InPt6Mn [P4/mmm] by PBEsol+SOC => net magnetization 0.50 μ_B/atom
C18H16N4O2 [P-1], at p = 6 GPa by GLLB-SC => calculated VBM–CBM gap 2.18 eV